{"compound": "Ba1 Ga2 O4", "space_group": "Fd-3m, #227", "method": "DFT (PBEsol)", "direction-averaged hole mass m_h (harmonic mean) [m_e]": 1.837, "Voigt–Reuss–Hill shear modulus [GPa]": 19.62, "Hill Young's modulus E_H [GPa]": 56.14, "C11 [GPa]": 141.5, "C12 [GPa]": 131.8, "C44 [GPa]": 44.68}
{"compound": "Al5 La3 O14 Sn1", "space_group": "P321, #150", "method": "r2SCAN meta-GGA", "direction-averaged hole mass m_h (harmonic mean) [m_e]": 2.900}